{"formula": "SnTeS4", "sg": "P2/m", "case": "nanosheet, 2 monolayers", "xc": "HSE12s", "theoretical Eg [eV]": 1.3}
{"formula": "Nb2V2C3 (001)", "sg": "C2/m", "case": "thickness t = 5.0 Å", "xc": "HSE03", "vacuum work function [eV]": 4.0}
{"formula": "HgZn4SeTe4", "sg": "R3m", "case": "(11-20) surface, 4.3 Å film", "xc": "WC", "electron affinity [eV]": 3.1}
{"formula": "HfPtNiIn (110)", "sg": "F-43m", "case": "thickness t = 9.0 Å", "xc": "HISS+SOC", "theoretical Eg [eV]": 0.0}
{"formula": "MgZnS2 (11-20)", "sg": "P3m1", "case": "thickness t = 7.8 Å", "xc": "DFT-r2SCAN", "surface energy γ [J/m^2]": 0.5}
{"formula": "Sc2TiO5", "sg": "Cmc21", "case": "Mn at the Sc position (site 1 of 2), 1 in every 12 substituted", "xc": "DFT-r2SCAN", "ΔE_sub [eV]": 4.8}
{"formula": "SrHfO3", "sg": "Cmcm", "case": "Lu at the Sr position (8-fold site), 1 in every 8 substituted", "xc": "DFT-r2SCAN", "theoretical widest band gap in the vicinity of the Fermi level [eV]": 4.669, "theoretical E_gap (HOMO-LUMO) [eV]": 0.000, "measured": "undoped SrHfO3 (cubic perovskite, Pm-3m): band gap 6.1 eV"}
{"formula": "Sc2AsSe", "sg": "P63/mmc", "case": "vanadium at the Sc position, 1 in every 16 substituted", "xc": "DFT-r2SCAN", "lattice parameter along the a axis [Å]": 3.836, "lattice parameter c [Å]": 12.86, "⟨dNN⟩ (dopant site, 6-fold coordination) [Å]": 2.699, "volume change per atom [%]": -0.660}
{"formula": "Ni6ZnAl8", "sg": "R-3", "case": "neutral Ni-on-Al antisite (6-fold site), 60-atom cell", "xc": "DFT-HSE06", "electronic density of states near the Fermi level (within about 0.4 eV) [states/eV per atom]": 0.286}
{"formula": "TiMnRuAl", "sg": "F-43m", "case": "Co at the Mn position, 1 in every 8 substituted", "xc": "PET-OMat-S (machine-learned potential)", "ΔE_sub [eV]": -0.6}
{"formula": "MgCdSe2 (11-20)", "sg": "R-3m", "case": "thickness t = 3.9 Å", "xc": "HSEsol", "theoretical Eg [eV]": 2.1}
{"formula": "Sc5Ru4Rh", "sg": "P4/mmm", "xc": "PET-OMat-S (machine-learned potential)", "V/N [Å3/atom]": 17}
{"formula": "Nb2CSe2", "sg": "P-3m1", "case": "neutral interstitial C, relative to the pure elements, supercell of 35 atoms", "xc": "DFT-HSE06", "remark": "doubtful: it includes the strain energy of another functional's geometry", "defect formation energy [eV]": 3.8}
{"formula": "VGeSb", "sg": "P4/nmm", "xc": "DFT-r2SCAN", "remark": "doubtful: it includes the strain energy of another functional's geometry", "E_f [eV/atom]": -0.2}
{"formula": "phi-Mn3Al10", "xc": "vdW-DF2", "electronic density of states near the Fermi level (within about 0.4 eV) [states/eV per atom]": 0.533, "degree of spin polarisation around EF [%]": 6.62, "highest spin moment of any atom [μB]": 0.703}
{"formula": "Mg5Pd4In4", "sg": "I4/m", "xc": "DFT-r2SCAN", "electronic density of states near the Fermi level (within about 0.4 eV) [states/eV per atom]": 0.276}
{"formula": "BaMgBiH", "sg": "P3m1", "case": "neutral Bi vacancy defect, 32-atom supercell", "xc": "DFT-PBEsol", "remark": "doubtful", "total spin magnetic moment of the cell [μB]": 1}
{"formula": "In3Ga2Sn2", "sg": "C2/m", "case": "(100) surface, 10.2 Å film", "xc": "DFT-PBEsol", "surface energy γ [J/m^2]": 0.5}
{"formula": "Fe8N", "sg": "I4/mmm", "case": "(101) surface, 12.4 Å film", "xc": "DFT-PBEsol", "magnetic moment per atom [μB per atom]": 2.1}
{"formula": "ScMoNi6", "sg": "Pmm2", "xc": "BEEF-vdW", "electronic density of states near the Fermi level (within about 0.4 eV) [states/eV per atom]": 0.849}
{"formula": "Nb3V5Pd", "sg": "Imm2", "xc": "DFT-r2SCAN", "electronic density of states near the Fermi level (within about 0.4 eV) [states/eV per atom]": 1.053, "E_mix (ref. Nb8Pd and V8Pd, both I4/mmm) [meV atom⁻¹]": 53.74}
{"formula": "Nb3As2P (010)", "sg": "Imm2", "case": "thickness t = 5.1 Å", "xc": "DFT-r2SCAN", "electronic density of states near the Fermi level (within about 0.2 eV) [states/eV per atom]": 0.795}
{"formula": "Mg2SeI2", "sg": "P-3m1", "xc": "r2SCAN+D3(BJ)", "hole effective mass (harmonic mean over directions) [mₑ]": 0.543}
{"formula": "HgZn3Se2Te2", "sg": "P3m1", "case": "Sb at the Se position (next to 4 Zn), 1 in every 8 substituted", "xc": "DFT-HSE06", "remark": "doubtful: it includes the strain energy of another functional's geometry", "ΔE_sub [eV]": 2.2}